We ran r²SCAN+U on FeAlB2O6 (space group R-3) and found that its 2p orbital population per O atom (occupied states) is 5.0 and its oxygen 2p band centre (filled states only, valence band top at zero) is -3.12 eV.